First-principles data

formula & case & functional & remark & result \\
\hline
elementary step CH3CC* + * → CH2CC* + H* on Al3Ti(110) with Al termination & - & rev-vdW-DF2 & not checked against measurements & reaction energy E_rxn, non-interacting separate adsorbates 0.32 eV \\
elementary step CHNH* + * → HCN* + H* on CoSi2(111) with Si termination & - & rev-vdW-DF2 & not checked against measurements & reaction energy E_rxn, non-interacting separate adsorbates 0.26 eV \\
bare W(110) & reaction AcOH → OAc* + H* (by O-H scission; AcOH = acetic acid), 1.13 nm² cell & optB88-vdW//r2SCAN+rVV10 & not checked against measurements & reaction energy from the separated reactants to the adsorbed products -2.76 eV \\
conversion of H2O* + O* into 2 OH* on the Mo(321) slab & - & r2SCAN+rVV10//rev-vdW-DF2 & not checked against measurements & reaction energy E_rxn, non-interacting separate adsorbates -1.05 eV \\
the reaction SiHBr3* → SiBr3* + H* on Si-terminated C49-TiSi2(021) (axes a < c < b) & - & RPBE//rev-vdW-DF2 & not checked against measurements & reaction energy E_rxn, non-interacting separate adsorbates -0.52 eV \\
dehydrated a-SiO2 (1.4 free OH nm⁻², strained and exposed Si) & reaction PH3 → PH2* + H* (opening one of the surface's Si-O bonds), lateral cell area: 1.45 nm² & HSE06-D3(BJ)//r2SCAN+rVV10 & not checked against measurements; one patch of a glass that a learned potential made; the slab has a lower form & adsorbed-product state energy with respect to the isolated reactants (with annealing of the surface) -0.76 eV \\
splitting of surface-bound Ta(NH)I4 into surface-bound TaI4 and NH on the nitrogen-terminated (10-11) face of the epsilon phase of TaN & - & optB88-vdW//rev-vdW-DF2 & this method puts whole depositions too far uphill & reaction energy E_rxn, non-interacting separate adsorbates -0.16 eV \\
the reaction SiOC(CH3)(CHC(CH3)(O))* → acac* + Si* on Rh(211) & acac: acetylacetonate & RPBE//rev-vdW-DF2 & not checked against measurements & reaction energy E_rxn, non-interacting separate adsorbates 0.14 eV \\
cyclo[C(CH(CH3)2)CHCHC(CH2)CHCH]_ad + O_ad → cyclo[C(C(CH3)2)CHCHC(CH2)CHCH]_ad + OH_ad on the (0001) surface of Ru & - & rev-vdW-DF2 & not checked against measurements & reaction energy E_rxn, non-interacting separate adsorbates 0.49 eV \\
elementary step SiCl2F* + * → SiCl2* + F* on Mo3Si(110) with Si termination & - & optB88-vdW//rev-vdW-DF2 & not checked against measurements & reaction energy E_rxn, non-interacting separate adsorbates 0.35 eV \\
borophosphosilicate glass with three B and two P to 14 Si (modelled as Si28B6P4O75) & reaction Si-O + NH3 → Si-NH2 + H-O of one molecule with one Si-O bond, at one 1.64 Å bond picked as typical, with the attacked Si bonded to 4 O, and the leaving O to 2 Si at an angle of 128° to the bond & r2SCAN on r2SCAN+rVV10 geometries & the same calculation in r2SCAN+rVV10 missed its lab check on reaction energies; the glass is a bond-switching model & ΔE_rxn (vs. free molecule + empty glass, negative = favourable) 0.97 eV \\
*CH2C(CH2)O + *O → *CH2C(CH)O + *OH on Cu(111) & - & RPBE//rev-vdW-DF2 & not checked against measurements & reaction energy E_rxn, non-interacting separate adsorbates 0.59 eV \\
clean (10-10) surface of AlN & reaction Ga (adatom) + Al (top layer) → Ga (top layer) + Al (adatom) (an adatom's exchange into the top layer), 1.23 nm² slab cell & RPBE//r2SCAN+rVV10 & not checked against measurements & reaction energy (negative = exothermic) 1.76 eV; reaction energy for forming the product at the most favorable site found 1.58 eV \\
reaction SiCl3N(CH3)2* → N(CH3)2* + SiCl3* on Si-terminated IrSi(011) (axes b < a < c) & - & optB88-vdW//rev-vdW-DF2 & not checked against measurements & reaction energy E_rxn, non-interacting separate adsorbates -0.95 eV \\
surface reaction BN(ads) → B(ads) + N(ads) on Si-terminated NiSi2(111) & - & RPBE//rev-vdW-DF2 & not checked against measurements & reaction energy E_rxn, non-interacting separate adsorbates 1.90 eV \\
AlN(0001) fully covered by NH2 and NH3 in a 3:1 ratio, one per top Al site & reaction N-H* + Hf(MeCp)2Me2 → N-Hf(MeCp)Me2* + MeCpH (Hf(MeCp)2Me2 = dimethylbis(methylcyclopentadienyl)hafnium), lateral cell area: 1.00 nm² & optB88-vdW//r2SCAN+rVV10 & not checked against measurements; the polar slab has an unscreened field & reaction energy from the separated reactants to the adsorbed products -0.63 eV; ΔE_rxn (separated reactants → separated products) 0.03 eV; product desorption energy 0.66 eV \\
Sc(CH3)Br2* dissociation into ScBr2* and CH3* on the Al/Sc-terminated Al3Sc(111) surface & - & r2SCAN+rVV10//rev-vdW-DF2 & this method puts whole depositions too far uphill & reaction energy E_rxn, non-interacting separate adsorbates 0.10 eV \\
the reaction CH3C(CH2)CH3* → CH3C(CH2)CH2* + H* on Al/Ni-terminated NiAl(110) & - & RPBE//rev-vdW-DF2 & not checked against measurements & reaction energy E_rxn, non-interacting separate adsorbates 0.59 eV \\
amorphous MoO3 with 4.1 OH per nm² (a model of molybdenum's native oxide) & reaction Ru(tmm)(CO)3 → Ru(tmm)(CO)2* + CO (Ru(tmm)(CO)3 = tricarbonyl(trimethylenemethane)ruthenium) at a full inhibitor layer of 3-hexyne (bound by hexyne + H* → C6H11*; 2.7 per nm²), 1.46 nm² cell & rev-vdW-DF2//r2SCAN+rVV10 & not checked against measurements; one patch of a glass that a learned potential made & reaction energy from the separated reactants to the adsorbed products 1.31 eV; ΔE_rxn (separated reactants → separated products) 1.35 eV \\
N2H4* + I* -> NH2NH* + HI* on N/Ti-terminated TiN (100) & - & optB88-vdW//rev-vdW-DF2 & not checked against measurements & reaction energy E_rxn, non-interacting separate adsorbates 1.61 eV \\
otherwise clean Ge(001)-2×1 & reaction SiH2Cl* → SiH2* + Cl* (decomposition of an adsorbed fragment; the group's Cl moves to a surface Ge atom that is bonded to its site, and its Si atom bonds to a surface Ge atom that is bonded to its site) at neighbouring atoms of two dimers in one row (Ge-SiH2Cl and Ge-Cl), 2.56 nm² cell & rev-vdW-DF2//r2SCAN+rVV10 & not checked against measurements & reaction energy (negative = exothermic) 0.19 eV; reaction energy for forming the product at the most favorable site found 0.10 eV \\
the reaction Al(CH3CH(CH2)CH3)2* + TaI5* → Al(CH3CH(CH2)CH3)2I* + TaI4* on Al-terminated Al3Ta(110) & - & r2SCAN+rVV10//rev-vdW-DF2 & this method puts whole depositions too far uphill & reaction energy E_rxn, non-interacting separate adsorbates -1.38 eV \\
bare Pt(111) & reaction Mo(cht)(CO)3 → C10H7MoO3* + H* (by C-H scission; Mo(cht)(CO)3 = tricarbonyl(cycloheptatriene)molybdenum), 1.07 nm² cell & rev-vdW-DF2//r2SCAN+rVV10 & not checked against measurements; its electronic state is in doubt & reaction energy from the separated reactants to the adsorbed products -2.98 eV \\
HfHCl(ads) → HfH(ads) + Cl(ads) on HfN(100) with mixed Hf/N termination & - & RPBE//rev-vdW-DF2 & this method puts whole depositions too far uphill; the program warned about an electronic state & reaction energy E_rxn, non-interacting separate adsorbates 0.76 eV \\
elementary step Nb(CH3)* + * → Nb(CH2)* + H* on NbSi2(10-12) with Si termination & - & rev-vdW-DF2 & this method puts whole depositions too far uphill & reaction energy E_rxn, non-interacting separate adsorbates -0.01 eV \\
SiHN(CH3)2(ads) → SiN(CH3)2(ads) + H(ads) on CoSi(100) with mixed Co/Si termination & - & optB88-vdW//rev-vdW-DF2 & not checked against measurements & reaction energy E_rxn, non-interacting separate adsorbates 0.37 eV \\
elementary step Al(CH3CH(CH2)CH3)Cl2* ⟶ AlCl2* + CH3CH(CH2)CH3* on Al/Ir-terminated IrAl(110) & - & RPBE//rev-vdW-DF2 & this method puts whole depositions too far uphill & reaction energy E_rxn, non-interacting separate adsorbates -0.31 eV \\
amorphous Si3N4 with 4.3 NH2 and 4.3 NH per nm² & reaction [C2F3O2]* + HfCp(NMe2)3 → NMe2* + [C2F3O2]Hf(C5H5)(NMe2)2 (HfCp(NMe2)3 = (cyclopentadienyl)tris(dimethylamido)hafnium) at a full inhibitor layer of CF3COOH (bound by CF3COOH + NH2* → C2O2F3* + NH3; 3.4 per nm²), 1.16 nm² cell & optB88-vdW//r2SCAN+rVV10 & not checked against measurements; its edge-sharing tetrahedra may be unusually reactive; one patch of a glass that a learned potential made; the slab has a lower form & reaction energy from the separated reactants to the adsorbed products -1.61 eV; ΔE_rxn (separated reactants → separated products) -0.83 eV \\
the reaction CH3C* → CH2C* + H* on Si-terminated TiSi(210) (axes b < c < a) & - & optB88-vdW//rev-vdW-DF2 & not checked against measurements & reaction energy E_rxn, non-interacting separate adsorbates 0.32 eV \\
CN_ad → Cad + N_ad on Ni/Si-terminated NiSi(111) & - & optB88-vdW//rev-vdW-DF2 & not checked against measurements; the surface itself rearranges & reaction energy E_rxn, non-interacting separate adsorbates -0.09 eV \\
SiH2I(ads) → SiH2(ads) + I(ads) on Si-terminated PtSi(011) (axes b < a < c) & - & rev-vdW-DF2 & not checked against measurements & reaction energy E_rxn, non-interacting separate adsorbates -0.34 eV \\
hydroxylated wurtzite ZnO(0001), with 5.6 bridging OH per nm² & etch step *Zn + *OH + HBr(g) → *Zn-Br + H2O(g) (HBr turning OH into H2O), periodic slab with a lateral area of 1.08 nm² & RPBE//r2SCAN+rVV10 & not checked against measurements; the polar slab has an unscreened field & ΔE (separated reactants → separated products) -1.09 eV; ΔE_rxn (separated reactants → separated products, best site found) -1.37 eV; E(adsorbed products) − E(separated reactants) -1.70 eV \\